With scalar-relativistic LDA, we obtain for the Ar–Tc pair (neutral atoms, isolated) (most stable electronic state found, E = 0 for the dissociated atoms) (remark: not checked against measurements) an E_int at R = 1.2 Å of 48.47 eV, an E_int at R = 1.3 Å of 31.95 eV, an E_int at R = 1.4 Å of 20.98 eV, an E_int at R = 1.5 Å of 13.71 eV, an E_int at R = 1.6 Å of 8.900 eV and an E_int at R = 1.8 Å of 3.599 eV.
Calculations on an isolated pair of neutral Y and Xe atoms (lowest electronic state found, relative to the separate atoms) with scalar-relativistic ωB97M-V (remark: not checked against measurements) yield an E_int at R = 3.75 Å of 0.032 eV.
Calculations on the P–Ir pair (neutral atoms, isolated) (most stable electronic state found, E = 0 for the dissociated atoms) with scalar-relativistic Hartree-Fock (remark: not checked against measurements; lacks spin-orbit coupling, which matters here) yield an E_int at R = 0.9 Å of 202.3 eV, an E_int at R = 1 Å of 125.6 eV, an E_int at R = 1.1 Å of 77.97 eV, an E_int at R = 1.2 Å of 48.51 eV, an E_int at R = 1.3 Å of 29.64 eV and an E_int at R = 1.4 Å of 17.63 eV.
Calculations on the P–Ar pair (neutral atoms, isolated) (most stable electronic state found, E = 0 for the dissociated atoms) with scalar-relativistic ωB97M-V (remark: not checked against measurements) yield an E_int at R = 0.15 Å of 9683.7 eV, an E_int at R = 0.2 Å of 5572.8 eV, an E_int at R = 0.25 Å of 3513.6 eV, an E_int at R = 0.3 Å of 2401.2 eV, an E_int at R = 0.35 Å of 1741.8 eV and an E_int at R = 0.4 Å of 1243.9 eV.
With scalar-relativistic ωB97M-V, we obtain for the He–Mn pair (neutral atoms, isolated) (most stable electronic state found, E = 0 for the dissociated atoms) (remark: not checked against measurements) an E_int at R = 2 Å of 0.751 eV, an E_int at R = 2.2 Å of 0.492 eV, an E_int at R = 2.4 Å of 0.313 eV, an E_int at R = 2.6 Å of 0.194 eV, an E_int at R = 2.8 Å of 0.116 eV and an E_int at R = 3 Å of 0.067 eV.
Calculations on the Ne–Sc pair (neutral atoms, isolated) (most stable electronic state found, E = 0 for the dissociated atoms) with scalar-relativistic ωB97M-V (remark: not checked against measurements) yield an E_int at R = 0.125 Å of 10499.6 eV, an E_int at R = 0.15 Å of 7673.6 eV, an E_int at R = 0.2 Å of 4434.3 eV, an E_int at R = 0.25 Å of 2771.2 eV, an E_int at R = 0.3 Å of 1853.7 eV and an E_int at R = 0.35 Å of 1314.1 eV.
With scalar-relativistic ωB97M-V, we obtain for the Se–La pair (neutral atoms, isolated) (most stable electronic state found, E = 0 for the dissociated atoms) (remark: not checked against measurements) an E_int at R = 0.3 Å of 11101.5 eV, an E_int at R = 0.35 Å of 7542.3 eV, an E_int at R = 0.4 Å of 5170.6 eV, an E_int at R = 0.45 Å of 3650.4 eV, an E_int at R = 0.5 Å of 2670.1 eV and an E_int at R = 0.6 Å of 1532.9 eV.
Calculations on the S–Ti pair (neutral atoms, isolated) (most stable electronic state found, E = 0 for the dissociated atoms) with scalar-relativistic MP2 (remark: not checked against measurements) yield an E_int at R = 0.15 Å of 12026.0 eV, an E_int at R = 0.2 Å of 6897.9 eV, an E_int at R = 0.25 Å of 4416.0 eV, an E_int at R = 0.3 Å of 2967.8 eV, an E_int at R = 0.35 Å of 2022.4 eV and an E_int at R = 0.4 Å of 1425.4 eV.